DFT results

formula & symmetry & theory & result \\
\hline
Th3P4-type U$_3$As$_4$ & - & DFT-r2SCAN & D$_{calc}$ 10.56 g/cm³; ΔE vs. competing phases -23 meV per atom; cohesion energy 5.06 eV per atom; N(E$_F$) 0.45 per eV per atom \\
Mn$_2$SnO$_6$ & P4$_2$/mnm & DFT-r2SCAN & maximum local magnetic moment 2.46 μB; magnetization 0.00 T; E(lowest non-FM order) − E(FM) -41 meV per magnetic atom \\